Crystal; Space group; Theory; Result
Lu-Ru-Sn compound LuRu2Sn; Fm-3m; PBEsol; V/N 16.9 Å3/atom
BAlP2; P3m1; PBEsol; "second-order elastic constant C33 303.5 GPa; second-order elastic constant C44 54.05 GPa; Voigt-Reuss-Hill Poisson ratio ν_VRH 0.230; H_V (empirical estimate) 10.78 GPa; longitudinal wave speed c_L in a polycrystal 8.807 km s⁻¹; transverse wave speed c_T in a polycrystalline solid 5.217 km s⁻¹"